formula  symmetry  case  theory  E_vac − EF [eV]
(110) NbRu2Al surface  P4/mmm  8.7 Å film  GGA-PBEsol  4.64
Ag3ZnIn3  P63/mmc  (0001) surface, 6.7 Å film  HISS  4.16
Pt2NiCuAl6  P3m1  (11-20) surface, 4.1 Å film  DFT-LDA  4.68
(010) CaCu2GaGe surface  Imm2  12.2 Å film  HSE  3.66
(110) orthorhombic barium vanadium sulfide surface  -  23.0 Å film  AM05  3.14
(010) ZrTi4Ir surface  C2/m  4.5 Å film  r²SCAN  4.10
CaMgAuIn  -  (110)-oriented slab, about 12 Å thick (on the ordered crystal's own axes), with Al for the outermost In  r²SCAN  3.89
LaRhSn2  Cmcm  (100) surface, 11.3 Å film  r2SCAN+D3(BJ)-ATM  3.75